Computed values

Within DFT (r2SCAN), La5Si2 [C2/c, no. 15] is found to have a lanthanum 5d occupation number per atom of 2.2, a barycentre of the filled part of the La 5d band referenced to the Fermi energy of -1.28 eV, a lanthanum 4f occupation number per atom of 0.1, a barycentre of the filled part of the La 4f band referenced to the Fermi energy of -1.04 eV, a silicon 3p occupation number per atom of 2.9 and a barycentre of the filled part of the Si 3p band referenced to the Fermi energy of -1.77 eV.
Within r2SCAN+rVV10, RbLuMgS3 [Cmcm] is found to have a formation energy per atom of -1.9 eV per atom.
AuCuSr2Sb2 [P-6m2, no. 187] was studied in r2SCAN+rVV10, where its formation energy per atom equals -0.9 eV per atom.
Within r2SCAN+rVV10 shifted to the HSE06 gap, TbBiI6 [C2] is found to have a long-wavelength refractive index of 2.32, an ε_inf of 5.38, a n(589 nm) of 2.49, a Δn(λ → ∞) of 0.046, a birefringence at 589 nm of 0.065 and a V-number of 10.